DFT results

Compound  Symmetry  Case  Theory  Remark  Result
WC (tungsten carbide)  P6̄m2  structure type WC, tensile axis ∥ [21̄1̄3], other σij = 0  DFT-r2SCAN  -  transverse strain perpendicular to the loading direction and to [011̄0] at 1% tensile strain -0.2 %; transverse strain perpendicular to the loading direction and to [011̄0] at 2.5% tensile strain -0.4 %; transverse strain perpendicular to the loading direction and to [011̄0] at 5% tensile strain -0.8 %; transverse strain perpendicular to the loading direction and to [011̄0] at 7.5% tensile strain -1.2 %; transverse strain perpendicular to the loading direction and to [011̄0] at 10% tensile strain -1.5 %; transverse strain perpendicular to the loading direction and to [011̄0] at 12.5% tensile strain -2.0 %
corundum (aluminum oxide)  -  nitrogen at the oxygen position complexed with zinc at the aluminum position, charge +1, spin 1/2, about C1 symmetry, nucleus: O with 3 Al at 1.83 to 1.94 Å and 1 Zn at 2.01 Å, 2.99 Å from the atom with the most spin  r²SCAN on HSE06 geometries  this charge is never the stable one; in a test radical the isotropic part was over 25% off the all-electron value  Fermi contact hyperfine coupling a_iso of ¹⁷O -10.2 MHz; ¹⁷O dipolar hyperfine coupling T (A∥ = a_iso + 2T) -5.36 MHz
H-passivated Si(110) (initially one H per top-layer Si) with HCl added at a coverage of 4.8 nm⁻²  -  recoil ejection of Cl from the surface, kick along the outward normal to the Cl atom, which has 1 Cl-Si bond to the surface and is outermost, 1.25 nm² cell at 0 K, one trajectory after a recoil of 4.766 eV, the departing fragment being the kicked atoms with any ligands that hung on them, less any that have broken away  r²SCAN molecular dynamics  -  perpendicular kinetic energy of the ejecting fragment, t = 10.27 fs 4.09 eV; perpendicular kinetic energy of the ejecting fragment, t = 22.5 fs 2.78 eV; perpendicular kinetic energy of the ejecting fragment, t = 37.9 fs 1.45 eV; perpendicular kinetic energy of the ejecting fragment, t = 62.1 fs 0.20 eV; perpendicular kinetic energy of the ejecting fragment, t = 106.1 fs 0.95 eV; perpendicular kinetic energy of the ejecting fragment, t = 178.22 fs 0.50 eV
HfO2  Pca21  Al on Hf's site next to a vacancy of O, charge 0, spin 1/2, on the O site with 4 Hf at a mean 2.18 Å, about C1 symmetry, nucleus: Hf with 6 O at 2.03 to 2.25 Å, 3.42 Å from the atom with the most spin  r²SCAN on HSE06 geometries  hardly checked against measurements for such a metal; the electron may be partly the host's own; the orbital term is left out, and may be large; the isotropic part lacks core polarization  ¹⁷⁷Hf Fermi contact hyperfine interaction 22.1 MHz; ¹⁷⁷Hf dipolar HFC A_dip (A∥ = A_iso + 2A_dip) 6.75 MHz
reaction Rh(acac)(cod)* → Rh(acac)* + cod* on Rh(111) precovered with 5.1 O per nm²  -  1.57 nm² cell, acac: acetylacetonate, cod: 1,5-cyclooctadiene  RPBE//rev-vdW-DF2  the barrier may be far too high, as the path may not begin at the reactant's lowest pose; any barrier to entering the layer is left out; only an estimate, as no saddle converged  transition-state energy referenced to the vapor-phase reactant 3.72 eV
atomic Cl adsorbed on Ru/Si-terminated CsCl-type RuSi(110) precovered with 8.2 Cl per nm²  -  0.97 nm² cell  rev-vdW-DF2  the surface itself rearranges; the layer rearranges into a higher form than its reference, and a lower one may exist; the layer has a lower arrangement that the search missed; the search may have missed a lower arrangement of the layer  q_ads (Bader) -0.59 e; change in surface work function after adsorption -0.18 eV; highest harmonic vibrational frequency of the adsorbate 270 cm^-1
isolated Ru adatom at the A-type step (square microfacet) of Ru(0001), with every third edge site occupied by Ni  -  -  DFT-PBEsol  functionals disagree on its spin; the added element's arrangement is assumed  minimum Ru distance at the step's foot 2.44 angstrom; Bader partial charge at the base of the step -0.04 e; unsigned Hirshfeld atomic spin moment at the foot of the step 0.00 Bohr magnetons
β-Si₃N₄(0001) (NH₂: 6.0 nm⁻², NH: 6.0 nm⁻²)  -  etch step (*N)2ZrF2 + HF(g) + H2O(g) → (*N)ZrF3 + *NH + H2O(g) (HF breaking the Zr-N back bond, with H2O as the proton's relay; once the site has reacted with 1 HF; Zr in place of the reacting Si atom; the site also has a dative bond to *NH; the site also has a dative bond to *NH2), periodic slab with a lateral area of 1.50 nm²  RPBE//r²SCAN+rVV10  not checked against measurements; a proton is already shared or passed in the adsorbed state  energy change on co-adsorbing the two unreacted molecules (negative means bound) -0.72 eV
AlMo₃  Pm3̄n  carbon hopping between interstitial positions  r²SCAN + harmonic transition-state theory  not checked against measurements  log₁₀[D(100 °C)/(m² s⁻¹)] -15.3; log₁₀[D(400 °C)/(m² s⁻¹)] -11.6; log₁₀[D(800 °C)/(m² s⁻¹)] -9.8; Arrhenius activation energy Ea of diffusion at 400 °C 0.63 eV; log₁₀[D₀/(m² s⁻¹)] at 400 °C -6.8
cleavage of CH₃CH* into CH₃C* + H* on a D0₂₃ ZrAl₃(110) slab terminated by Al  -  -  optB88-vdW//rev-vdW-DF2  not checked against measurements  energy of reaction with all species adsorbed separately 0.58 eV
ordered In₀.₇₅Al₀.₂₅As  P4̄3m  strontium at the aluminum position, ordered alloy, elemental reference states for all atomic chemical potentials  rev-vdW-DF2 with HSE06 band edges  not converged with the cell's size; not checked against measurements  ΔHf (EF = E_VBM + Eg/2) 0.95 eV; defect charge state q (EF at midgap) -1 e
single Sb-for-Ru substitution in the terminating Al/Ru plane of RuAl(110)  -  -  r²SCAN+rVV10 on rescaled rev-vdW-DF2 geometries  the same calculation in rev-vdW-DF2 missed its lab check on pure metals; the slab may have a lower magnetic state  reaction energy of Sb-for-Ru substitution by SbH₃ gas, with 3/2 H₂(g) and solid Ru as by-products -2.37 eV; segregation energy E_seg with respect to the same type of site at a depth of 4.2 Å (negative if this site is favoured) -2.65 eV
IrSi  Pnma  Mn migration by the vacancy mechanism, on Ir's site, paired with a vacancy of Ir, axes b < a < c, rich limits set by the pure elements or spontaneous vacancies, ignoring other compounds  optB86b-vdW on r²SCAN geometries  the same calculation in r2SCAN missed its lab check; diffusion in real samples may be far faster  Ea for diffusion, equilibrium cv, Ir-rich 4.23 eV; Ea for diffusion, equilibrium cv, Si-rich 2.93 eV
W(110) without adsorbates  -  one impact of a neutral 25 eV H atom, incidence ⊥ surface, top-layer W 0.87 Å off the incident axis, another W 0.84 Å off it at depth 2.1 Å, slab T = 0 K, depth from the top host atom (+ below, − above)  r²SCAN molecular dynamics  one trajectory, not a mean; leaves out the loss to the electrons, which may be larger  projectile kinetic energy Ek at time 5.6 fs 25.82 eV; projectile kinetic energy Ek at time 6.5 fs 25.66 eV; projectile kinetic energy Ek at time 18.3 fs 23.33 eV; projectile kinetic energy Ek at time 31.6 fs 21.50 eV; projectile kinetic energy Ek at time 37.7 fs 3.18 eV; projectile kinetic energy Ek at time 43.8 fs 20.79 eV
a shorted capacitor of tetragonal (P42/nmc) ZrO2 (100) between O-ended IrO2(100) electrodes  -  8 cation planes thick, clamped to the polar phase's lattice, pseudocubic indices, fourfold axis in the plane along the polar phase's long axis, rutile IrO2 strained to fit the film, single domain  RPBE on r²SCAN+rVV10 geometries  not checked against measurements; an electrode reconstructed in the reference capacitor; an interface reacted in the reference capacitor; the film didn't stay polar in the reference capacitor  energy relative to the same capacitor with a film that started polar 2 meV per formula unit
tetragonal SrTiO₃(001) with SrO termination, initially bare, after uptake of 5.0 HF/nm²  -  lateral cell area of 1.21 nm²  r²SCAN+rVV10  a rebuilt layer, which a real surface needn't reach  mean Bader charge before modification of surface O bonded to 1 H of the added atoms -1.39 e; mean Bader charge of surface O bonded to 1 added H, after modification -1.38 e; mean length of the intact back bonds to Sr, Ti before the modification (surface O bonded to 1 H of the added atoms) 2.505 Å; mean length of the intact back bonds to Sr, Ti after the modification (surface O bonded to 1 H of the added atoms) 2.530 Å
decomposition of CH₃CH(CH₃)O* into CH₃CH(CH₂)O* and H* over Si/Ti-terminated TiSi₂(131) in the C54 phase (lattice constants ordered a < b < c)  -  -  RPBE//rev-vdW-DF2  -  forward barrier Ea,fwd, referenced to the adsorbed reactant 1.69 eV
HfSiO4  I41/amd  Si on Hf's site next to a vacancy of Hf, charge 0, spin 1, about C1 symmetry, nucleus: Si with 4 O at 1.59 to 1.67 Å, part of the defect, 3.97 Å from the atom with the most spin  DD-PBE0 on HSE06 geometries  the isotropic part lacks core polarization  Fermi-contact hyperfine coupling a for silicon-29 0.05 MHz; anisotropic ²⁹Si hyperfine constant b (A∥ = a + 2b) -0.21 MHz
a-InGaZnO (In:Ga:Zn = 3:2:1)  -  hydroxyl's H at interstitial H (charge -1; with two electrons trapped on metals)  HSE06 on r²SCAN geometries  such values missed their lab check, which had only other elements; a learned potential made the glass; most sites may ionize in a larger cell; some sites aren't minima in HSE06; some sites include a lasting rearrangement of the glass; most sites are probably less stable than at charge +1  mean absolute value of C_Q(H-2) over the 3 sites where its O neighbour is bonded to 3 In 0.259 MHz; arithmetic mean of the ²H C_Q magnitudes at the 6 sites where the O carrying the H is bound to 1 In and 1 Ga 0.251 MHz; size of the quadrupole coupling C_Q of ²H (mean over the 3 sites where its O is bonded to 1 In, 1 Ga and 1 Zn) 0.245 MHz
interstitial B atom beneath the ScSi(010) surface with Sc termination  -  with c < a < b, 1.7 boron atoms per square nanometre, lowest-energy site from 2.15 to 4.3 Å beneath the surface  rev-vdW-DF2  -  largest atomic displacement in the host lattice 0.17 angstrom; lattice distortion energy of the host 0.33 eV
Zr substituted at the Ti position in non-crystalline Ti₃₈B₂₅N₃₇  -  averaged over sites  RPBE on r²SCAN geometries  not checked against measurements; a learned potential made the glass; sites were chosen for an easy hop of the host's atom  impurity–vacancy binding energy with a neighboring V_Ti (positive values mean attraction) 0.30 eV; jump barrier into an adjacent titanium vacancy 0.92 eV; activation energy of the vacancy hop relative to that of Ti itself (difference in barriers minus vacancy binding) -0.54 eV
amorphous InGaO_x (In/Ga = 1/5)  -  Ga atom (bonded to 5 O; 2.74 Å from the defect) at interstitial H (charge +1; as a hydroxyl; nearest metals Ga at 2.3 Å, Ga at 2.5 Å, Ga at 2.7 Å, In at 2.9 Å and In at 3.1 Å)  HSE06 on r²SCAN geometries  such values missed their lab check; a learned potential made the glass  C_Q(⁷¹Ga) 12.7 MHz
N on O's site near the interface of SiO2 on the polar faces of Al0.25Ga0.75N  -  1.1 Å into the amorphous SiO2 from interface 1, the metal face, (0001), of Al0.25Ga0.75N against SiO2, at a site bonded to 1 Al + 1 Si  HISS  one site in one model; shallow levels aren't counted  stable defect charge at EF − EV = 0, with EV that of Al₀.₂₅Ga₀.₇₅N 3 e; stable charge state at the CBM of Al₀.₂₅Ga₀.₇₅N -1 e
Y-doped wurtzite AlN with Y on 33.3% of cation sites  -  -2% biaxially strained (0001) film, disorder represented by a single Al₃₂Y₁₆N₄₈ SQS, concerted polarization flip through the flat-layered hexagonal structure  r²SCAN+rVV10  -  volume per cation at the transition state 24.17 Å3; c/a ratio at the transition state 1.584; calculated band-gap energy (at the transition state) 2.5 eV